crystal; symmetry; system; theory; remark; result
NSnTi2; P6_3/mmc, No. 194; +1% equibiaxial strain in (0001); N12; -; theoretical E_g 0.0 eV
BiO6Sr2Ti; R-3, No. 148; -; MACE-MPA-0 (machine-learned potential); -; formation energy from the elements -2.6 eV/atom
CaNbO6V; P-1, No. 2; P-1 site ordering, fraction of unlike pairs = 67%; PBEsol+U; doubtful: it includes the strain energy of another functional's geometry; energy relative to the Cm ordering -4.583 meV per atom
Br2Cl2H2LiRb; P1, No. 1; -; PET-MAD-S 1.6 (machine-learned potential); -; bulk modulus K 12 GPa